Q: What does r2SCAN+SOC give for Cu-site Cd in Cu1 Pt7 (space group Fm-3m) (site fraction 1/4)?
A: The N(E) within ~0.4 eV of E_F is 1.035 states/eV per atom.

Q: What does rev-vdW-DF2 give for the Ir1 Ti3 (110) surface (space group Fm-3m) (6.6 Å thick film) (remark: doubtful: it includes the strain energy of another functional's geometry)?
A: The surface energy per unit area is 2.25 J/m².

Task: estimate the r²SCAN result for the O3 Pb1 S1 (010) surface (space group P21/m) (8.0 Å thick film).
Answer: ionization potential 6.21 eV

Task: estimate the optPBE-vdW result for the Ir1 Pt8 (001) surface (space group I4/mmm) (3.9 Å thick film).
Answer: N(E) within ~0.2 eV of E_F 1.458 states/eV per atom